Calculated properties

Q: What does r²SCAN+U give for cubic Cs2SrFe12O20 [Fm-3, cubic]?
A: The shear modulus is 31 GPa and the Young's modulus is 81 GPa.

Task: estimate the r2SCAN result for orthorhombic Co2PdS4 [Imma, orthorhombic].
Answer: shear modulus 47 GPa and Young's modulus 122 GPa

Q: What does r2SCAN give for orthorhombic Pd9Pb [Cmmm, orthorhombic]?
A: The shear modulus is 43 GPa and the Young's modulus is 118 GPa.

Q: What does PBEsol give for Ti5Co2AuC5 [Pmma]?
A: The shear modulus is 133 GPa and the Young's modulus is 333 GPa.

Q: What does PBEsol give for orthorhombic CoZn [Pnma, orthorhombic]?
A: The shear modulus is 53 GPa and the Young's modulus is 144 GPa.

Task: estimate the r²SCAN+U result for orthorhombic chromium dioxide [Pbcn, orthorhombic].
Answer: shear modulus 123 GPa and Young's modulus 314 GPa

Task: estimate the r2SCAN result for Mn2ZnAl [Fm-3m].
Answer: shear modulus 39 GPa and Young's modulus 101 GPa

Q: What does r2SCAN give for tetragonal Fe4Co4Si3 [I-4m2, tetragonal]?
A: The shear modulus is 109 GPa and the Young's modulus is 281 GPa.

Q: What does r²SCAN+U give for hexagonal Mg2Fe3SbO9 [P63/mcm, hexagonal]?
A: The shear modulus is 77 GPa and the Young's modulus is 200 GPa.

Task: estimate the r2SCAN result for cubic Os2VGe [Fm-3m, cubic].
Answer: shear modulus 123 GPa and Young's modulus 323 GPa

Q: What does r2SCAN give for ilmenite cadmium metastannate?
A: The shear modulus is 49 GPa and the Young's modulus is 134 GPa.

Q: What does r2SCAN give for D019 Fe3Ge [P63/mmc, hexagonal]?
A: The shear modulus is 57 GPa and the Young's modulus is 151 GPa.

Q: What does r2SCAN give for orthorhombic Co3Ni4Pt [Pmmm, orthorhombic]?
A: The shear modulus is 93 GPa and the Young's modulus is 245 GPa.

Q: What does r²SCAN+U give for trigonal ZnMnO2 [P3m1, trigonal]?
A: The shear modulus is 32 GPa and the Young's modulus is 90 GPa.

Task: estimate the r²SCAN+U result for tetragonal CsFeO2 [P42/mnm, tetragonal].
Answer: shear modulus 22 GPa and Young's modulus 58 GPa

Q: What does r2SCAN give for orthorhombic Sc2NiPt2Si2 [Pbam, orthorhombic]?
A: The shear modulus is 101 GPa and the Young's modulus is 254 GPa.